Stillinger-Weber (force field) run on Mo2SSe3, free-standing 2D crystal, under an in-plane biaxial strain of -1.6% finished: E_strained − E_unstrained = 6.708 meV/atom, average in-plane stress (tensile positive) = -2.262 N/m